Computed values

hybrid DFT (HSE06) run on Al2 As1 Ga2 P1 Sb2 (space group Amm2) finished: computed band gap = 0.9 eV
r2SCAN+SOC run on In1 Mg3 Pd2 (space group P4/mmm) finished: DOS within ~0.2 eV of EF = 0.331 states/eV per atom
DFT (LDA) run on Cs2 Li2 O4 Th1 (space group C2/m) finished: V/N = 16 Å^3/atom
rev-vdW-DF2 run on Hf1 S8 Si2 Ti1 (space group I-4m2) finished: computed band gap = 0.9 eV